First-principles data

Ba1 Cu1 Ga4 Pt2 [R-3m]
functional: r2SCAN-L
calculated band gap: 0.00 eV

Ni1 V1 [P4/nmm]
functional: AM05
density of states within about 0.4 eV of the Fermi level: 0.962 states/eV per atom

Cd4 Mg1 S3 Se2 [Cm], Mn_Cd (next to 4 Se), 1-in-12 replacement
functional: DFT (r2SCAN)
calculated widest gap near the Fermi level: 1.006 eV
calculated gap between filled and empty levels: 1.006 eV

Sc3 Si2 Zn4 [P31m], Ge_Si, 1-in-6 replacement
functional: optB88-vdW
remark: doubtful: it includes the strain energy of another functional's geometry
substitution energy: -0.01 eV

Rb2 S1 Sb2 Se3 [P1], I_Se (site 1 of 3), 1-in-12 replacement
functional: DFT (PBEsol)
substitution energy: 0.06 eV

Nb2FePtSn2 [I-42d]
functional: DFT (PBEsol)
elastic constant C33: 278.7 GPa
elastic constant C44: 69.78 GPa
Poisson's ratio (Hill average): 0.321
longitudinal speed of sound in a polycrystal: 5.160 km/s
transverse speed of sound in a polycrystal: 2.647 km/s
elastic Debye temperature: 333.3 K

Al2 In3 P5 [C2], (100) surface plane, 18.1 Å slab
functional: DFT (PBEsol)
electron affinity: 4.11 eV

Co2 Ir1 [P-6m2], (11-20) surface plane, 5.2 Å slab
functional: DFT (PBEsol)
remark: not the ground state
surface energy: 3.02 J/m²

I5 K3 Na2 [Immm], S_I (next to 4 K and 2 Na), 1-in-15 replacement
functional: GW (G0W0 from r2SCAN)
remark: doubtful
calculated widest gap near the Fermi level: 3.088 eV

Mg1 S2 Te1 Zn2 [Imm2], (010) surface plane, 10.2 Å slab
functional: DFT (r2SCAN)
calculated band gap: 1.68 eV

Br1 F2 Ge1 Na1 [P21/m]
functional: rSCAN
remark: doubtful: it includes the strain energy of another functional's geometry
energy of formation: -2.05 eV per atom

Cd1 Te5 Zn4 [I-4]
functional: DFT-LDA
calculated widest gap near the Fermi level: 0.991 eV
calculated gap between filled and empty levels: 0.991 eV